DD-PBE0 on HSE06 geometries run on baddeleyite-type hafnium oxide, pair made of a Sr-for-Hf substitution and a missing O atom (Sr_Hf–v_O), charge +1, spin 1/2, on the O site with 3 Hf at a mean 2.08 Å, about C1 symmetry, nucleus: Hf with 7 O at 2.05 to 2.19 Å, 2.06 Å from the atom with the most spin (remark: this charge is never the stable one; the isotropic part lacks core polarization) finished: isotropic ¹⁷⁷Hf hyperfine coupling a = -24.8 MHz, axial ¹⁷⁷Hf hyperfine coupling b (A∥ = a + 2b) = 0.70 MHz